Computed values

Q: What does r2SCAN+rVV10 give for Ba6Sb2AsN in No. 14?
A: The mean Bader basin volume (Ba) is 31.8 Å³, the mean Bader basin volume (Sb) is 63.0 Å³, the mean Bader basin volume (As) is 43.8 Å³ and the mean Bader basin volume (N) is 21.8 Å³.

Q: What does r2SCAN+rVV10 give for Cs2TaSBr5 in No. 107?
A: The mean electron effective mass is 1.50 electron masses.

Q: What does r2SCAN+U give for Ce2PuO4Se in No. 123?
A: The energy above hull is 5 meV/atom and the density is 8.01 g/cm³.

Q: What does r²SCAN give for Nb2PtAu in No. 123?
A: The nearest neighbours (Nb–Nb) is 2.83 Å and the nearest neighbours (Pt–Au) is 2.83 Å.

Task: estimate the r²SCAN result for Ta2Rh2Pt in No. 12.
Answer: mean Bader charge (Ta) 1.34 e, mean Bader charge (Rh) -0.76 e and mean Bader charge (Pt) -1.15 e

Q: What does r²SCAN give for Tl4HgPu3O12 in No. 229?
A: The site moments (Hg) is -0.04 μB and the site moments (Pu) is 1.99 μB.

Task: estimate the r2SCAN+rVV10 result for LaZr4Se8 in No. 166.
Answer: nearest neighbours (Zr–Se) 2.67 Å and nearest neighbours (La–Se) 2.93 Å

Task: estimate the r²SCAN result for CrV2Te4 in No. 12.
Answer: volume 24.6 Å³ per atom

Task: estimate the r2SCAN+U shifted to the HSE06 gap result for Ca2CrRuO6 in P21/c.
Answer: calculated onset above band gap 0.15 eV, onset of direct absorption at 10 per μm 2.26 eV, direct absorption at 589 nm 2.0 per μm and efficiency of an ideal solar cell 0.5 μm thick by direct absorption 19.8 %

Q: What does r2SCAN+rVV10 give for Si2Se3S in No. 8?
A: The density is 3.31 g/cm³.

Q: What does r²SCAN give for Co2ZrIn in Fm-3m?
A: The shear modulus is 87.3 GPa, the Young's modulus is 216 GPa, the Poisson ratio is 0.24, the density is 8.61 g/cm³, the hydrostatic bulk modulus is 136 GPa and the universal anisotropy index is 0.14.

Q: What does r2SCAN+U give for CuMgMn4O8 in No. 1?
A: The field gradient Vzz (Cu) is -15.4 ×10²¹ V/m², the field gradient's asymmetry (Cu) is 0.74, the quadrupole coupling size (Cu) is 81.8 MHz, the highest NQR line (Cu) is 44.5 MHz, the field gradient Vzz (Mg) is -0.66 ×10²¹ V/m² and the field gradient's asymmetry (Mg) is 0.52.